Computed values

clean Si(001)-(2×1) surface, band of the symmetric Si-H stretch of SiH2 bonded to Si (one mode per cell) at the reacting site after the step Si2H6(g) → Si2H5* + H* (at the two atoms of one dimer (bare Si and bare Si)), 2.4 nm² cell; rev-vdW-DF2 (remark: the product may have lower forms); mean bond length ⟨r⟩ of the stretching bonds: 1.496 Å
otherwise hydrogen-covered germanium (110) face, band of the Ge-H stretch of GeH bonded to three Ge (one mode per cell) at the reacting site before the step SiH4(g) → SiH3* + H* (at two bonded surface atoms (bare Ge and bare Ge)), 1.4 nm² cell; rev-vdW-DF2; mean bond length ⟨r⟩ of the stretching bonds: 1.566 Å
α-cristobalite SiO2(101) surface with 4.9 single silanol groups per nm², band of the O-H stretch of OH bonded to Hf (one mode per cell) at the reacting site after the step Hf-O-H* + HfCl4 → Hf-O-HfCl3* + HCl (earlier: HfCl4 binds at O-H and loses Cl as HCl, then H2O replaces the grafted group's Cl with OH, releasing HCl (three times)), 1.6 nm² cell; r²SCAN+rVV10 (remark: the product may have lower forms); mean bond length ⟨r⟩ of the stretching bonds: 0.958 Å; bond-parallel Cartesian force constant k∥ between the two bonded atoms: 51.3 eV/Å²
clean Si0.75Ge0.25(001)-2×1, band of the Si-H stretch of SiH bonded to Ge and two Si (one mode per cell) at the reacting site after the step Si2H6(g) → Si2H5* + H* (at the two atoms of one dimer (bare Si and bare Si)), 2.4 nm² cell; r²SCAN+rVV10 (remark: the product may have lower forms); mean bond length ⟨r⟩ of the stretching bonds: 1.494 Å; bond-parallel Cartesian force constant k∥ between the two bonded atoms: 16.0 eV/Å²
hydroxylated (-111)-oriented monoclinic HfO2 surface with 2.3 × 10¹⁴ terminal and 2.3 × 10¹⁴ bridging OH per cm², band of the O-H stretch of hydrogen-bonded OH bonded to two Hf (one mode per cell) at the reacting site before the step OH* + aniline → NHPh* + H2O, 1.3 nm² cell; DFT (PBEsol); mean bond length ⟨r⟩ of the stretching bonds: 1.030 Å
Si0.5Ge0.5(100), with OH on each dimer's Si and H on its Ge, on alternate sides of the row, band of the Si-O stretch of OH bonded to Si (mixed with the bend of OH bonded to Si; motion of the slab's own bonds; the lower in wavenumber of 2 such; 4 modes per cell), 1.2 nm² cell; DFT (PBEsol) (remark: one random arrangement of the alloy); mean bond length ⟨r⟩ of the stretching bonds: 1.671 Å
(0001) surface of β-Si3N4 bearing 6.0 NH2 and 6.0 NH per square nanometer, band of the antisymmetric Si-C stretch of CH3 bonded to Si (mixed with the rock of CH3 bonded to Si; skeletal bend at Si bonded to two C, Cl and N; one mode per cell) at the reacting site after the step N-H* + SiMe3Cl → N-SiMe2Cl* + CH4, 1.5 nm² cell; r²SCAN+rVV10 (remark: the product may have lower forms); mean bond length ⟨r⟩ of the stretching bonds: 1.858 Å; bond-parallel Cartesian force constant k∥ between the two bonded atoms: 15.3 eV/Å²; assigned motion's contribution to the vibrational band: 41 %
hydroxylated wz-ZnO(0001) with 5.6 OH per nm² in bridging positions, band of the O-H stretch of OH bonded to Mo and Zn (one mode per cell) at the reacting site after the step O-H* + MoO2Cl2 → O-MoO2Cl* + HCl, 1.1 nm² cell; rev-vdW-DF2 (remark: the slab has an unscreened polarization field; the product may have lower forms); mean bond length ⟨r⟩ of the stretching bonds: 0.977 Å